{"compound": "Si", "system": "arsenic–nitrogen complex (As_{Si}–N_{i}), charge 0, Cs symmetry, local vibrational mode: the 3rd highest of 3", "method": "HSE06 at r2SCAN's lattice", "vibrational wavenumber in the harmonic approximation using a cell with 64 sites and a single k point [1/cm]": 586}
{"compound": "(101) surface of α-cristobalite SiO2 with 4.9 Q³ silanols/nm²", "system": "band of the bend of OH bonded to Si (mixed with the Si-O stretch of OH bonded to Si; the lower in wavenumber of 2 such; 4 modes per cell) at the reacting site before the step O-H* + SiMe3Cl → O-SiMe2Cl* + CH4, cell covering 1.6 square nanometres", "method": "r2SCAN+rVV10", "remark": "such values missed their lab check in r2SCAN+rVV10", "intensity-weighted centroid of the harmonic frequencies [1/cm]": 916, "harmonic band position after H → D exchange [1/cm]": 787}
{"compound": "β-Si3N4", "system": "phosphorus–phosphorus complex (P_{Si}–P_{Si}), charge 0, Cs symmetry, local vibrational mode: the highest of 4, mainly a stretch of N-P", "method": "HSE06 at r2SCAN's lattice", "harmonic frequency [1/cm]": 1273}
{"compound": "4H-SiC", "system": "magnesium–magnesium complex (Mg_{Si}–Mg_{Si}), 4H polytype, charge -1, C1 but nearly Cs symmetry, local vibrational mode: the 3rd highest of 3, mostly of atoms other than the defect's Mg, in a phonon gap", "method": "PBEsol at r2SCAN's lattice", "remark": "its lab check passed, but had no case like this; the ground state's spin is unsure", "harmonic frequency [1/cm]": 666}